trigonal C$_8$Cl$_3$SSc$_4$Zr$_6$ [P$\bar{3}$m1]
functional: r2SCAN meta-GGA
formation energy: -1.27 eV/atom

orthorhombic Bi$_2$Co$_2$Fe$_4$Ga [Cmcm]
functional: r2SCAN meta-GGA
formation energy: 0.13 eV/atom

orthorhombic AsPd$_{38}$Zn$_6$ [Amm2]
functional: r2SCAN meta-GGA
formation energy: -0.20 eV/atom

La2WO6 [Pmn21]
functional: HSE06 hybrid DFT
formation energy: -3.10 eV/atom
expt.: La2WO6 (phase not stated): formation enthalpy -2807 kJ/mol